Simulation summary

Compound	Functional	Remark	Defect segregation energy, E_seg, from the TiN bulk to the boundary (negative for attraction) [eV]
diffusion of the Ti self-interstitial along the Σ3 (111)[1-10] symmetric tilt grain boundary in rock-salt TiN	DFT-PBEsol	not checked against measurements	-1.64